Calculated properties

ZrSHCl in R3m, neutral S vacancy, 28-atom cell
functional: HSE06+D3(BJ)
theoretical widest band gap in the vicinity of the Fermi level: 1.647 eV
theoretical occupied-unoccupied gap: 0.995 eV